Computed values

| Compound | Space group | System | Method | Remark | Result |
|---|---|---|---|---|---|
| interstitial O near the interface of Al2O3 on GaN(0001) | - | 5.4 Å into the GaN from interface 2, the N face, (000-1), of GaN against Al2O3, bonded to 4 Ga at charge +2, bonded to 2 Ga + 1 N at charge 0 | TASK | one site in one model; shallow levels aren't counted; includes a wider rearrangement of the stack; the defect moves or rebonds away from this site | preferred charge state in the p-type limit (Fermi level at the GaN VBM) 2 e; q(EF = E_CBM), GaN 0.00 e |
| NbB₂ | P6/mmm | Ca diffusing by the vacancy mechanism, on the Nb sublattice, in a pair with one Nb vacancy | PBEsol on r2SCAN geometries | not checked against measurements | vacancy–solute binding energy, positive for attraction 0.02 eV |
| reactant complex of the gas-phase abstraction Ti(N(CH3)2)2Cl2 + H → Ti(N(CH3)2)2Cl + HCl | - | doublet state | ωB97X-D3(BJ) | - | α minus β electron population on the first reactant's atoms 0.86 |
| amorphous Ga-Zn mixed oxide with a molar Ga-to-Zn ratio of 5:1 | - | Zn atom (bonded to 4 O; 3.71 Å from the defect) at an O vacancy holding one H (charge -1; as H on metal; the missing O was bonded to 3 Ga; nearest metals Ga at 1.9 Å, Ga at 2.0 Å, Ga at 2.5 Å, Ga at 2.9 Å and Zn at 3.0 Å) | LAK on r2SCAN geometries | such values missed their lab check; a learned potential made the glass; metals trap two of the electrons; includes a lasting rearrangement of the glass | ⁶⁷Zn C_Q 27.8 MHz |
| amorphous In-Zn mixed oxide with a molar In-to-Zn ratio of 5:1 | - | In atom (neighbours O at 2.10, 2.16, 2.16, 2.21, 2.22 and 2.35 Å; nearest metal In at 2.95 Å; 2.31 Å from the defect) at an O vacancy (charge +2; the missing O was bonded to 4 In; nearest metals In at 2.3 Å, In at 2.7 Å, In at 2.7 Å, In at 2.9 Å and In at 3.5 Å) | LAK on r2SCAN geometries | such values missed their lab check, which had only other elements; a learned potential made the glass; includes a lasting rearrangement of the glass | nuclear quadrupole interaction constant C_Q(¹¹⁵In) 209 MHz; quadrupolar asymmetry parameter ηQ 0.69 |
| attack of HF₂⁻, accompanied by NH₄⁺, that cleaves the Si–Ge bond of SiH(GeH₃)(OH)-GeH₃ (a molecular model of SiGe) in water | - | explicit solvation by 3 extra waters, 1 molar etchant in preassociated form, associative channel | ωB97M-V/SMD//B3LYP-D4 | this method missed its lab check; ωB97M-V's barriers for Ge and SiGe are far above those from measured etch rates | gas-phase electronic contribution to the activation free energy at 25 °C -25.2 kJ/mol; solvation contribution to the Gibbs free energy of activation (implicit solvent, 25 °C) 14.7 kJ/mol; ΔZPE‡ at 25 °C 11.1 kJ/mol; ΔH_therm contribution to ΔG‡(25 °C) -2.4 kJ/mol; −TΔS contribution to ΔG‡ at 25 °C 58.4 kJ/mol |
| reaction Sc(Me-amd)Cp2(g) + 25/4 [AlH(CH3)2]2(g) → Al3Sc(s) + 2 AlCp(g) + 15/2 Al(CH3)3(g) + C2H4(g) + 2 HCN(g) + 13/2 H2(g) + 5/2 CH4(g) | - | Me-amd: N,N'-dimethylacetamidinate | RPBE//rev-vdW-DF2 | this method missed its lab check, putting depositions too far uphill | electronic energy change of the reaction, ΔE 8.03 eV; reaction Gibbs energy at 200 °C with all gaseous species at partial pressures of 1 bar -2.27 eV; reaction Gibbs energy at 300 °C with all gaseous species at partial pressures of 1 bar -4.21 eV; reaction Gibbs energy at 400 °C with all gaseous species at partial pressures of 1 bar -6.15 eV |
| the aqueous cleavage of the Ga-As bond of Ga(OH)2(H2O)-AsH2 (a cluster model of GaAs) by HF | - | 2 further explicit waters, etchant at 1 mol/L, a path on which the metal first binds the new group | ωB97M-V/SMD//B3LYP-D4 | this method missed its lab check; the metal has fewer neighbors than in many solids, so may react far more easily than its film; the metal may hold too few waters; ωB97M-V's barriers on metals are below measured ones | ΔG‡(25 °C, largest rise from reactants or any earlier minimum) 79.0 kJ/mol; log10 of the per-bond transition state theory rate in s⁻¹ at 25 °C in 1 M etchant -1.0 |
| AlSb | F4̄3m | Sb substituting for Al at the core of the Sb-core 90° Shockley partial, Burgers vector 1/6⟨112⟩, line along ⟨110⟩, glide plane (111), core structure: glide set, with the double-period reconstruction, one defect per 17.5 Å of line | HSE06 on r2SCAN geometries | the same calculation in r2SCAN missed its lab check in Si; includes the potential of a charged line, which depends on the cell | defect–dislocation binding energy at EF = EV + 0.31 eV, positive for attraction 0.17 eV; defect–dislocation binding energy at EF = EV + 1.01 eV, positive for attraction 1.66 eV |
| In at the Σ13 (431)[-111] symmetric tilt grain boundary in fcc Cu | - | one solute atom per 0.98 nm² | RPBE | only its sign in r2SCAN was checked against measurements | Rice-Wang change in work of separation per solute atom, solute left in its as-cleaved position (negative if embrittling) -0.23 eV |
| the reactant complex of the gas-phase protolysis Cu(acac)2 + H2O2 → Cu(acac)(OOH) + Hacac | - | doublet; Hacac: acetylacetone (enol), acac: acetylacetonate | ωB97X-D3(BJ) | - | scissile Cu–O bond distance 1.92 Å; MBO(Cu–O) for the bond broken during the reaction 1.11; scissile H–O bond distance 0.98 Å; MBO(H–O) for the bond broken during the reaction 0.96; Cu-O internuclear distance for the bond formed in going from reactants to products 3.97 Å; Mayer bond order of the Cu–O bond formed in the reaction 0.00 |
| amorphous In-Ga mixed oxide with a molar In-to-Ga ratio of 1:2 | - | O atom (bonded to 1 In and 2 Ga; 3.99 Å from the defect) (the lower in coupling of 2 such) at an O vacancy holding two H (charge 0; as two H on metals; the missing O was bonded to 3 Ga; nearest metals Ga at 1.9 Å, Ga at 2.3 Å, Ga at 2.4 Å, Ga at 2.9 Å and Ga at 3.0 Å) | LAK on r2SCAN geometries | such values missed their lab check; a learned potential made the glass | ¹⁷O C_Q 4.75 MHz |
| SiH3Cl adsorbed on Si-terminated MnP-type RhSi(011) (axes b < a < c) precovered with 8.8 Cl per nm² | - | 1.58 nm² cell | r2SCAN+rVV10//rev-vdW-DF2 | the same calculation in rev-vdW-DF2 missed its lab check on clean surfaces; an adsorbed state may be short-lived; it binds differently on the clean surface | ΔE_ads relative to the clean surface (positive = weaker adsorption) 0.39 eV |
| amorphous GeSe | - | reaction Ge-Ge + H2 → Ge-H + H-Ge of one molecule with one Ge-Ge bond, at one 2.7 Å bond picked for a low transition state, with the attacked Ge bonded to 3 Se and 1 Ge, and the leaving Ge to 2 Se and 2 Ge at angles of 101°, 113° and 127° to the bond | r2SCAN on r2SCAN+rVV10 geometries | the same calculation in r2SCAN+rVV10 missed its lab check on reaction energies; a learned potential made the glass; other bonds change too | ΔrE relative to the infinitely separated molecule and glass, negative if exoergic 0.58 eV |
| Cl-terminated Ge(001)-(2×1) except at the reaction site | - | reaction AsH2C(CH3)3(g) → AsHC(CH3)3* + H* (dissociative adsorption) at the two atoms of one dimer (bare Ge and bare Ge), in-plane supercell area 2.56 nm² | transition-state theory on HSE06-D3(BJ)//r2SCAN+rVV10 with a ωB97M-V cluster correction | r2SCAN+rVV10 missed its lab check on barriers | log10[k(300 °C)/s⁻¹], starting from the adsorbed state 1.0; log10[k(400 °C)/s⁻¹], starting from the adsorbed state 2.7; log10[k(500 °C)/s⁻¹], starting from the adsorbed state 4.1 |
| argutite (GeO₂) | - | Ag replacing Ge (AgGe), M_tot = 0 μ_B at q = +1, M_tot = 1 μ_B at q = 0, metastable state at q = +1 | HSE06 hybrid DFT | - | ΔQ (+1/0) 1.09 amu^½ Å; largest atomic displacement between the +1 and 0 charge states 0.11 Å |
| β-Si₃N₄(0001) with NH₂ and NH coverages of 6.0 and 6.0 nm⁻² | - | band of the scissor of NH2 bonded to Hf (mixed with the scissor of NH2 bonded to Hf and Si; scissor of NH2 bonded to Si; 2 modes per cell) at the reacting site before the step N-HfCl(NH2)2* + NH3 → N-Hf(NH2)3* + HCl (earlier: HfCl4 binds at N-H and loses Cl as HCl, then NH3 replaces the grafted group's Cl with NH2, releasing HCl (twice)), 1.5 nm² per periodic cell | DFT (PBEsol) | not checked against measurements; rough, from few k-points | in-plane IR intensity per cell (x + y) 33 km/mol |
| amorphous In-Ga-Zn-O (In:Ga:Zn = 1:3:2) | - | O atom (neighbours Ga at 1.80 Å (which has 4 O), Zn at 1.87 Å (4 O), Zn at 1.99 Å (3 O)), defect-free, melt-quenched sample 8, broadened by 1 eV, energy scale aligned to the experimental peak of ZnO | r2SCAN with a full core hole | not checked against measurements; a learned potential made the glass | σ_peak (O K-edge absorption, 1st of 3 peaks) 1.08 Mb; O K-edge absorption cross section at the 2nd of 3 peaks 1.00 Mb; peak absorption cross section σ_peak at the oxygen K edge (3rd peak out of 3) 0.48 Mb |
| 4H-SiC | P63mc | Mg on Si's site next to Sc on Si's site, in its lowest form at each charge | HSE06 hybrid DFT | the spin is unsure; not checked against measurements | formation energy relative to the unstrained crystal at -1.5% hydrostatic volume strain, defect charge 0 370 meV; formation energy relative to the unstrained crystal at +1.5% hydrostatic volume strain, defect charge 0 -366 meV; strain-induced shift in formation energy under -2% in-plane biaxial strain on (001), charge state q = 0 897 meV; strain-induced shift in formation energy under +2% in-plane biaxial strain on (001), charge state q = 0 -1011 meV; formation enthalpy change of the defect in charge state 0 with uniaxial loading along [100] to -1% strain, preferred orientation 177 meV; formation enthalpy change of the defect in charge state 0 with uniaxial loading along [100] to +1% strain, preferred orientation -205 meV |
| gas-phase dissociation Ni(Me-amd)2 → Ni(Me-amd) + Me-amd | - | Me-amd: N,N'-dimethylacetamidinato | B2GP-PLYP-D3(BJ)//ωB97X-D3(BJ) | not checked against measurements | BDE(0 K) 3.40 eV |
| ZnTe | F4̄3m | P–vacancy defect pair (PTe–VTe), charge +1, Cs symmetry, local vibrational mode: the 3rd highest of 4, mainly a stretch of Zn-P | RPBE at r2SCAN's lattice | - | harmonic frequency calculated in the 64-atom host supercell with one k-point 316 cm^-1 |
| BCl₃ on alpha-Al₂O₃(0001) bearing 5.1 singly coordinated OH and 5.1 bridging OH per nm² | - | non-dissociative adsorption, θ = 0.73 nm⁻² | r2SCAN+rVV10 | not checked against measurements; at best metastable, as a reacted form is lower in r2SCAN+rVV10 | adsorption energy, defined as E(adsorbate/surface) − E(surface) − E(free adsorbate) -1.38 eV |
| amorphous In-Ga-Zn oxide (In:Ga:Zn = 3:1:1) | - | O atom (bonded to 1 In, 1 Ga and 2 Zn; 2.54 Å from the defect) at interstitial H (charge +1; as a hydroxyl; nearest metals Ga at 2.4 Å, In at 2.6 Å, In at 2.7 Å, Zn at 2.8 Å and In at 3.0 Å) | HSE06 on r2SCAN geometries | such values missed their lab check; a learned potential made the glass | ¹⁷O C_Q -1.80 MHz |
| monoclinic HfO₂ | - | Ca–Nb defect pair (CaHf–NbHf), charge 0, spin 1/2, about C1 symmetry, nucleus: O with 2 Hf at 2.09 to 2.21 Å and 1 Ca at 2.27 Å, with the most spin | HSE06 hybrid DFT | this charge is never the stable one | ¹⁷O Fermi contact term -42.9 MHz; axial component of the ¹⁷O hyperfine tensor, (A∥ − A_iso)/2 -124 MHz; eQV_zz/h at the ¹⁷O nucleus -15.1 MHz; electric field gradient asymmetry parameter 0.13; atomic spin population (Voronoi partitioning) 0.843 electrons; s-orbital spin population in the atom's PAW sphere 0.011 electrons |